DFT results

[r2SCAN+rVV10] (111) surface of TiN with a full oxygen overlayer where the next nitrogen layer would lie and hydrogen on every third oxygen atom, C atom (in C6H16N, which has no bond to the surface; bonded to 2 H, N and C; one of 3 alike) of reacted NEt3 (turned into C6H16N (with H from the slab, with no bond to the surface)), coverage 1.08 per nm² (remark: an idealized termination; other products may be lower): bond length C-H = 1.09 Å, bond length C-N = 1.50 Å, bond length C-C = 1.52 Å, height above the adsorbate-free surface's top heavy atom = 2.9 Å
[PBEsol ΔSCF on r2SCAN+rVV10 geometries] hydroxylated m-HfO2(-111) with terminal and bridging OH coverages of 2.3 and 2.3 nm⁻², surface Hf atom (bonded to 6 O, and to Br of the adsorbate; 1.9 Å below the adsorbate-free surface's top heavy atom) beside the adsorbed product of the step O-HfBr3* + H2O → O-HfBr2(OH)* + HBr (earlier: HfBr4 binds at O-H and loses Br as HBr), coverage 0.76 per nm² (remark: its lab check passed, but had no case like this; the product may have lower forms; less sure for a transition metal in a compound): core-level Hf 4f7/2 binding-energy shift (relative to the substrate's own line) = 0.13 eV
[optB88-vdW//r2SCAN+rVV10] amorphous SiO2 surface bearing 4.1 OH groups per nm², reaction Ru(acac)2(CO)2 → Ru(acac)2(CO)* + CO (Ru(acac)2(CO)2 = bis(acetylacetonato)dicarbonylruthenium) at a full inhibitor layer of (dimethylamino)trimethylsilane (bound by SiMe3(NMe2) + H* → SiC3H9* + C2H7N; 2.8 per nm²), less one molecule per cell,, 1.45 nm² cell (remark: not checked against measurements; an unconfirmed saddle; crowded by its periodic images; one patch of a glass that a learned potential made; the slab has a lower form): activation barrier (from the adsorbed state) = 1.98 eV
[rev-vdW-DF2] TiBr4(g) + 6 SiHCl3(g) → TiSi2(s) + 4 SiCl4(g) + 4 HBr(g) + 2 HCl(g) (remark: this method missed its lab check, putting depositions too far uphill): electronic reaction energy = 4.69 eV, reaction free energy with each gas at 1 bar (200 °C) = 3.12 eV, reaction free energy with each gas at 1 bar (300 °C) = 2.83 eV, reaction free energy with each gas at 1 bar (400 °C) = 2.53 eV
[r2SCAN + T-matrix and Boltzmann transport] C in Fd-3m, Pt on C's site, charge +1, 1 unpaired electron, no free-carrier scattering (remark: this method missed its lab check on dopants that give free carriers; leaves out scattering by the defect's spin or reorientation; rough, as its electronic state depends on the k-points; the force constants are rough): lattice thermal conductivity at 300 K (1e17 defects/cm³) = 2300 W/(m K), lattice thermal conductivity at 300 K (1e18 defects/cm³) = 2070 W/(m K), lattice thermal conductivity at 300 K (1e19 defects/cm³) = 1260 W/(m K), lattice thermal conductivity at 300 K (1e20 defects/cm³) = 352 W/(m K)
[CCSD(T)//ωB97X-D3(BJ)] loss of OH from Ru(OH)4 to give Ru(OH)3 in the gas phase (remark: not checked against measurements): bond dissociation energy at 0 K = 2.93 eV
[ωB97X-D3(BJ)] gaseous Rh(NH2)(OAc)2⁺, doublet, cation of: bis(acetato)(amido)rhodium: Rh-N distance = 1.824 Å, shortest Rh-O distance (center to ligand) = 2.012 Å, longest Rh-O distance (center to ligand) = 2.026 Å, smallest N-Rh-O angle = 91 degrees, largest N-Rh-O angle = 95 degrees, smallest O-Rh-O angle = 64 degrees
[r2SCAN] V_O defect in amorphous In2O3, mean over sites (remark: a learned potential made the glass; not checked against measurements): lowest single-hop barrier (charge +2, the vacancy moves) = 0.60 eV
[transition-state theory on RPBE-D3(0) on r2SCAN+rVV10 geometries] one Xe atom on free-standing graphene with a six-atom hole (one ring) whose 6 rim atoms are replaced by O (remark: not checked against measurements; rough, by a factor of ten or more; no tunnelling): log10 of the rate of crossing the barrier through the sheet in s⁻¹ (per opening, from the gas at 1 bar, 25 °C) = -26.1, log10 of the rate of crossing the barrier through the sheet in s⁻¹ (per opening, from the gas at 1 bar, 400 °C) = -8.4
[ωB97M-V//ωB97X-D3(BJ)] gaseous RuO2I, name: iododioxoruthenium: change in the anion's energy on relaxing from the neutral's geometry = -0.24 eV
[r2SCAN+rVV10] Hf-substituted wurtzite Al0.75Sc0.25N (cation-site fraction 12.5%) with compensating cation vacancies (cation-site fraction 4.17%), stress-free, one quasi-random Al28Sc12Hf6N48 cell (remark: this method missed its lab check): electromechanical coupling kt² = 24.5 %
[LAK + Landauer transport] Zn solute at the (10-13)[1-210] STGB in hcp Ru, substituting for Ru, 2.25 solute atoms per nm² (remark: the same calculation in r2SCAN missed its lab check on pure metals' clean boundaries; may not be converged): specific resistance added to the clean boundary's = 0.141 fΩ m², specific resistance = 0.460 fΩ m², mean electron reflection probability = 44.8 %, Landauer conductance per area = 0.9736 ×10¹⁵ S/m²